Calculated properties

compound; case; method; remark; segregation energy from the 6th layer to the outermost layer, negative when segregation is favoured [eV]; 6th-to-2nd-layer segregation energy, negative when segregation is favoured [eV]; segregation energy from the sixth atomic layer to the third atomic layer, negative if favourable [eV]; E(layer 4) − E(layer 6) [eV]
clean InSb(110); neutral Si atom on Sb's site, 1.80 nm² cell; rev-vdW-DF2//r2SCAN+rVV10; r2SCAN+rVV10 missed its lab check; 0.56; 0.06; 0.07; 0.00
clean (10-10)-oriented InN surface; neutral P atom on N's site, A = 1.61 nm² per surface cell; r2SCAN+rVV10; this method missed its lab check; -1.61; -0.31; -0.22; -0.02
clean (10-10)-oriented InN surface; neutral Ca atom on In's site, A = 1.61 nm² per surface cell; rev-vdW-DF2//r2SCAN+rVV10; "r2SCAN+rVV10 missed its lab check; may include the trapping of the dopant's carrier"; -1.24; -0.03; -0.17; -0.01
clean (110)-oriented InSb surface; neutral N atom on Sb's site, A = 1.80 nm² per surface cell; HSE06-D3(BJ)//r2SCAN+rVV10; r2SCAN+rVV10 missed its lab check; -0.39; -0.41; 0.05; -0.07